Computed values

crystal & symmetry & case & theory & remark & result \\
\hline
zirconium molybdenum chromium carbide ZrMoCr2C2 & P4mm, no. 99 & - & PET-OMat-S (machine-learned potential) & - & G_Hill 122.0 GPa; E_VRH 310.2 GPa; elastic stiffness constant C11 379.4 GPa; elastic stiffness constant C12 192.0 GPa; elastic stiffness constant C13 110.5 GPa; elastic stiffness constant C33 445.8 GPa \\
intermetallic Ti2MnFe & Fm-3m, no. 225 & (110) surface plane, 4.1 Å thick film & BEEF-vdW & doubtful & electronic DOS in a window of about ±0.2 eV centered on the Fermi energy 1.276 states/eV per atom; spin polarization near EF -31.83 %; largest local spin magnetic moment μ_spin 2.658 μ_B \\
CuV2F12 & P-1 & sheet, 1 layer & HSE06+D3(BJ) & - & EA 6.57 eV \\
vanadium hafnium tantalum oxide VHfTaO6 & P4_2nm, no. 102 & (100) surface plane, 9.5 Å thick film & r2SCAN meta-GGA & - & largest local spin magnetic moment μ_spin 1.586 μ_B \\
intermetallic SrLa4Ag5 & - & film, in (110) orientation,, thickness of about 8 Å, with substitution of the outermost Ag by Zn & HSE06 hybrid DFT & - & work function φ 2.95 eV \\
Mg2HgZnS4 & R3m & - & PET-OMat-S (machine-learned potential) & - & heat of formation -0.93 eV atom⁻¹ \\
CsRb2Ag3Bi2 & R-3m & - & SCAN+rVV10 & - & average electron effective mass 0.28 m_e \\
IrRh2Pt & P4/mmm & (110) surface, 3.8 Å film & PET-OMAD-S (machine-learned potential) & - & surface energy per unit area 2.59 J m⁻² \\
Hg3SSeTe & Imm2 & - & r2SCAN meta-GGA & - & lattice parameter a 4.429 angstrom; cell length b 4.430 angstrom; c 18.48 angstrom \\
ordered AlP0.4As0.2Sb0.4 & Imm2, no. 44 & - & PET-OMAD-S (machine-learned potential) & - & volume per atom 24.0 Å^3/atom \\
intermetallic TaPd & P4/mmm, no. 123 & - & WC & - & elastic stiffness constant C13 167.4 GPa; elastic stiffness constant C33 366.9 GPa; elastic stiffness constant C44 124.8 GPa; VRH Poisson's ratio 0.347; polycrystalline longitudinal sound velocity 4.715 km/s; polycrystalline transverse sound velocity 2.280 km/s \\
GeScBiTe4 & I-4m2, no. 119 & - & r2SCAN meta-GGA & - & heat of formation -0.48 eV atom⁻¹ \\